Calculated properties

With DFT-PBEsol, we obtain for the (110) surface of NbN in I41md (5.1 Å film) a surface formation energy of 3.10 J m⁻².
Calculations on an isolated sheet of SnSSe in #15 (3L) with DFT (LDA) yield a conduction band minimum below the vacuum level of 5.50 eV.
Calculations on Bi3Hg4Ba4K4Sb in #215 with DFT-r2SCAN yield a mean atomic volume of 36.9 Å³ per atom.
With DFT-r2SCAN, we obtain for Ag2Pd5Zr(100) in #139 (t_film = 8.1 Å) a work function φ of 4.51 eV.